DFT results

Task: estimate the r2SCAN result for Si substituting for N (next to 3 Mg and 2 Ta) in Mg2TaN3 (space group C2/c) (1 in 24).
Answer: M_tot per cell 1 μ_B and largest on-site spin moment 0.103 μ_B

Task: estimate the r2SCAN result for Zn on the Ga site (Zn_Ga) in Ga2SiS (space group I-42d) (1 in 20).
Answer: M_tot per cell 1 μ_B and largest on-site spin moment 0.133 μ_B

Q: What does v2-sregTM give for a neutral Pd vacancy (V_Pd) (site 3 of 5) in GaPd14Cr (space group P4/mmm) (32-atom cell) (remark: doubtful)?
A: The M_tot per cell is 5.948 μ_B.

Q: What does HSE06 give for Sb on the Se site (Sb_Se) in CoK5SeO2 (space group P4/mmm) (1 in 4)?
A: The M_tot per cell is 9 μ_B and the largest on-site spin moment is 1.876 μ_B.